We ran r2SCAN on Zn2HgSeTe2 (P3m1) (biaxially strained by +1.5% in the (10-10) plane) and found that its lowest optical phonon at the zone centre (negative if imaginary) is 26.34 cm⁻¹.
We ran PET-OMat-S (machine-learned potential) on AuAg2I3 (P-3m1) and found that its lowest optical phonon at the zone centre (negative if imaginary) is -38.66 cm⁻¹.
When a two-dimensional crystal of Ge2SSe is calculated with CHGNet 0.3.0 (machine-learned potential) (remark: doubtful: it relaxed to a cell whose proportions differ from the given one's by over 8%), the lowest optical phonon at the zone centre (negative if imaginary) is 60.90 cm⁻¹.
We ran PET-OMAD-S (machine-learned potential) on TaBaO3 (Pm-3m) (biaxially strained by -1.5% in the (111) plane) and found that its lowest optical phonon at the zone centre (negative if imaginary) is 108.9 cm⁻¹.
When Al3As2Sb (P3m1) is calculated with LDA, the lowest optical phonon at the zone centre (negative if imaginary) is 53.97 cm⁻¹.
We ran LDA on cubic TiSrO3 (Pm-3m) (remark: doubtful) and found that its lowest optical phonon at the zone centre (negative if imaginary) is 61.37 cm⁻¹.
When NbTaP2 (Pmm2) is calculated with MACE-MPA-0 (machine-learned potential), the lowest optical phonon at the zone centre (negative if imaginary) is 106.0 cm⁻¹.
We ran PET-OMat-S (machine-learned potential) on rutile RuO2 (under 3 GPa pressure) and found that its lowest optical phonon at the zone centre (negative if imaginary) is 193.0 cm⁻¹.
We ran r2SCAN on CoZrSb (F-43m) (in the ZrCoBi lattice) and found that its lowest optical phonon at the zone centre (negative if imaginary) is 185.2 cm⁻¹.
We ran PET-OMat-S+D3(BJ) (machine-learned potential) on AlSc2N3 (I4/mmm) (biaxially strained by -1.2% in the (110) plane) and found that its lowest optical phonon at the zone centre (negative if imaginary) is 26.67 cm⁻¹.
When PtSnS4 (P3m1) (biaxially strained by +1.6% in the (0001) plane) is calculated with r2SCAN+D3(BJ), the lowest optical phonon at the zone centre (negative if imaginary) is 27.38 cm⁻¹, the mean electronic relative permittivity is 9.428 and the long-wavelength refractive index (mean over directions) is 3.071.
We ran PBEsol on TaPb2LaO6 (Pmm2) and found that its lowest optical phonon at the zone centre (negative if imaginary) is -108.8 cm⁻¹.
When antifluorite Li2Se (Fm-3m) is calculated with PBE, the lowest optical phonon at the zone centre (negative if imaginary) is 272.9 cm⁻¹.
We ran GFN1-xTB (tight binding) on SnSi3Ge4 (I-42m) and found that its lowest optical phonon at the zone centre (negative if imaginary) is 59.17 cm⁻¹.
We ran LDA on Ga3InP3Sb (Pmm2) and found that its lowest optical phonon at the zone centre (negative if imaginary) is 38.69 cm⁻¹.
When NbTiBa2O6 (P4/mmm) is calculated with MACE-MPA-0 (machine-learned potential), the lowest optical phonon at the zone centre (negative if imaginary) is -98.32 cm⁻¹.
We ran LDA on a two-dimensional crystal of Bi2Se2Te and found that its lowest optical phonon at the zone centre (negative if imaginary) is 43.77 cm⁻¹.
When hexagonal WSi2 (P6222) is calculated with PBEsol, the lowest optical phonon at the zone centre (negative if imaginary) is 154.9 cm⁻¹.
When BiAuSr (P6_3/mmc) is calculated with PBE, the lowest optical phonon at the zone centre (negative if imaginary) is -27.20 cm⁻¹.
We ran PBEsol on ZnMg3S4 (Pm-3m) (-2.25% biaxial (001) strain at constant perpendicular cell length) (remark: doubtful) and found that its lowest optical phonon at the zone centre (negative if imaginary) is 26.79 cm⁻¹.
We ran MACE-MPA-0 (machine-learned potential) on Zn6CuO7 (R3m) and found that its lowest optical phonon at the zone centre (negative if imaginary) is 36.09 cm⁻¹.
When chalcopyrite BeGeP2 (+3% uniaxial strain parallel to [001]) is calculated with PBEsol, the lowest optical phonon at the zone centre (negative if imaginary) is 133.1 cm⁻¹.
We ran r2SCAN on ZrHf2C3 (I4/mmm) and found that its lowest optical phonon at the zone centre (negative if imaginary) is 132.2 cm⁻¹.
We ran r2SCAN+D3(BJ) on C (Fd-3m) (-1.5% [110] uniaxial strain, lateral dimensions fixed) and found that its lowest optical phonon at the zone centre (negative if imaginary) is 1332 cm⁻¹, its mean electronic relative permittivity is 5.748 and its long-wavelength refractive index (mean over directions) is 2.398. When unstrained C (diamond, Fd-3m) is measured, the electronic permittivity is 5.5 (table mostly at 300 K) and the refractive index is 2.42 (average index).